Calculated properties

Calculations on a (100)-oriented surface of PdPtGe [I-4m2] (6.0 Å thick film) with r2SCAN+SOC (remark: doubtful: it includes the strain energy of another functional's geometry) yield a surface energy of 1.2 J/m². Calculations on a (10-10)-oriented surface of MoCo5 [P-62m] (15.1 Å thick film) with DFT (LDA) (remark: doubtful: it includes the strain energy of another functional's geometry) yield a surface energy of 3.7 J/m². With DFT-r2SCAN, we obtain for a (11-20)-oriented surface of Ti2PtAgAl2 [P-6m2] (6.6 Å thick film) a surface energy of 1.8 J/m². With PET-OMat-S (machine-learned potential), we obtain for a (110)-oriented surface of CoNi2Zn [P4/mmm] (7.1 Å thick film) a surface energy of 2.0 J/m². Calculations on a (10-10)-oriented surface of La3Rh2In3 [P-62m] (6.6 Å thick film) with PET-OMat-S (machine-learned potential) yield a surface energy of 0.8 J/m². Calculations on a (100)-oriented surface of LaPdNiGe2 [P4/nmm] (8.4 Å thick film) with optB88-vdW (remark: doubtful: it includes the strain energy of another functional's geometry) yield a surface energy of 1.3 J/m². With r2SCAN+SOC, we obtain for the (100) surface of Cs2TlCl5 [I4mm] (7.7 Å film) (remark: doubtful: it includes the strain energy of another functional's geometry) a surface energy of 0.1 J/m². With DFT-PBEsol, we obtain for the (110) surface of V4Fe5Al [P4/mmm] (4.0 Å film) (remark: doubtful) a surface energy of 2.7 J/m².